Computed values

Ca single atom + V_Se(top) in free-standing 1T-HfSe2 monolayer / RPBE on r2SCAN+rVV10 geometries (remark: not checked against measurements; may not be converged) / crossing barrier from the upper face to the lower face, with the landed adatom as initial state 2.99 eV / through-sheet diffusion barrier from below, starting at the landing site 2.79 eV
CH3C(O)2CHC(C)O(ads) → CH3C(O)2CHCO(ads) + C(ads) on Ir(100) / rev-vdW-DF2 (remark: not checked against measurements) / ΔE of reaction with adsorbates at infinite separation -0.73 eV
aqueous-phase rupture of the Ge–N linkage in GeF3-NH2, a molecular model of surface-oxidised germanium nitride, by H2O2 whose O–O bond stays unbroken, 3 further explicit waters, etchant at 1 mol/L, associative path / ωB97M-V/SMD//B3LYP-D4 (remark: this method missed its lab check) / Gibbs free energy of activation ΔG‡ at 25 °C for the greatest climb from the reactants or any previously reached minimum 85.3 kJ/mol / lg(k/s⁻¹) per bond from Eyring theory at 25 °C and c(etchant) = 1 mol/L -2.1
aqueous oxidation of the Ge-H bond of GeH2(GeH3)-H (a cluster model of germanium) by peracetic acid with HF, 3 further explicit waters, etchant at 1 mol/L, its parts already together, one-step oxidation / PBE0-D3(BJ)/SMD//B3LYP-D4 (remark: this method missed its lab check; the change with temperature is unreliable; B3LYP-D4 and ωB97M-V disagree, so the saddle may be misplaced; ωB97M-V's barriers for Ge and SiGe are far above those from measured etch rates) / log10 k (Eyring, per bond, k in s⁻¹, 80 °C, 1 M preassociated etchant) -3.3
bare monoclinic HfO2(001), surface Hf atom (bonded to 5 O, and to F of the adsorbate; 0.9 Å below the adsorbate-free surface's top heavy atom; one of 3 alike) beside reacted ClF3 (split into ClF (on O) and 2 × F (on Hf)), coverage 0.95 per nm² / r2SCAN ΔSCF on r2SCAN+rVV10 geometries (remark: its lab check passed, but had no case like this; the surface is metastable, as it has a lower form; other products may be lower; less sure for a transition metal in a compound) / Hf 4f7/2 BE shift from the substrate signal 0.17 eV / ΔBE_initial(Hf 4f7/2) vs. substrate peak 0.00 eV / final-state contribution to the Hf 4f7/2 core-level shift relative to the substrate peak 0.17 eV
the reaction SiF2N(CH3)2* → N(CH3)2* + SiF2* on Mo/Si-terminated tetragonal MoSi2(110) / r2SCAN+rVV10//rev-vdW-DF2 (remark: not checked against measurements) / ΔE of reaction with adsorbates at infinite separation 0.84 eV
SiO2(101) (α-cristobalite, 4.9 F/nm²), etch step (*O)3SiF + FNO(g) → (*O)2SiF2 + *ONO (FNO breaking the Si-O back bond), 1.63 nm² cell / HSE06-D3(BJ)//r2SCAN+rVV10 with a CCSD(T) cluster correction (remark: r2SCAN+rVV10 missed its lab check on barriers; a lower path may exist) / Ea (from the adsorbed state) 0.74 eV / barrier height relative to the separated reactants 0.54 eV / back-reaction barrier 0.19 eV
O interstitial near the SiO2/GaN(1-100) interface, 0.7 Å into the amorphous SiO2 from interface 1, bonded to 2 Ga + 1 Si at charge +2, bonded to 1 Ga + 1 Si at charge -2, Fermi level at the VBM of GaN, against O2 molecules / DFT (r2SCAN) (remark: one site in one model; includes a wider rearrangement of the stack; the defect moves or rebonds away from this site; not checked against measurements) / formation energy of the defect with charge q = +2 -0.86 eV / formation energy of the defect with charge q = +1 -0.44 eV